DFT results

Calculations on atomic H adsorbed on Ge(111), with one Cl on each top Ge atom (coverage 0.80 per nm²) with rev-vdW-DF2//r2SCAN+rVV10 (remark: not checked against measurements; distant slab atoms move, so it may depend on the cell's size; at best metastable, as a reacted form is lower in r2SCAN+rVV10) yield an adsorption energy, negative when adsorption is favourable of -0.75 eV and an adsorption energy relative to ½ H2 of 1.68 eV. Calculations on atomic Cl adsorbed on bare monoclinic WO3(001) (coverage 0.92 per nm²) with r2SCAN+rVV10 (remark: not checked against measurements) yield an adsorption energy, negative when adsorption is favourable of -0.67 eV and an adsorption energy relative to ½ Cl2 of 0.64 eV.